## a free-standing (-111) film of 6 cation layers cut from monoclinic (P21/c) ZrO2, bare, doped with 1 Ti for Zr per 44 Å² cell, dopants in the middle layers
r²SCAN+rVV10 results
remark: not checked against measurements
mean CN_eff(Ti): 5.4
average Ti bond length: 1.995 Å
average Bader charge of Ti: 2.33 e
average bond vector change in regions remote from the dopants: 0.01 Å

## polar o-phase (Pca21) HfO2 (001) film with 6 layers of metal ions and vacuum on both sides, polar axis ∥ c, per 1×2 cell (52 Å²): 2 adsorbed OH⁻ (+P face), 2 adsorbed H⁺ (−P face), 1 Ti_Hf (outermost cation layer, +P face)
r²SCAN+rVV10 results
remark: not checked against measurements
mean CN_eff(Ti): 4.1
average Ti bond length: 1.864 Å
average Bader charge of Ti: 2.26 e
average bond vector change in regions remote from the dopants: 0.00 Å

## isolated slab with 6 metal-atom layers built from bulk P42/nmc Hf0.5Zr0.5O2 in the (101) orientation, indexed on a 3.6 × 3.6 × 5.2 Å cell, Hf and Zr in alternate planes, bare, doped with 1 Ti for Hf per 45 Å² cell, dopants in the middle layers
r²SCAN+rVV10 results
remark: not checked against measurements
mean CN_eff(Ti): 4.1
average Ti bond length: 1.890 Å
average Bader charge of Ti: 2.31 e
average bond vector change in regions remote from the dopants: 0.08 Å